First-principles data

Hf(MeCp)2 adsorbed on Hf/N-terminated HfN(100) by rev-vdW-DF2 -> nearest surface N distance from adsorbate Hf 2.21 angstrom, shortest hafnium-hafnium bond from adsorbate to surface 3.29 angstrom, nearest surface Hf distance from adsorbate C 2.50 angstrom, nearest surface Hf distance from adsorbate H 2.22 angstrom, maximum Hf-C bond length within the adsorbate 2.69 angstrom, longest C–C bond in the adsorbed species 1.50 angstrom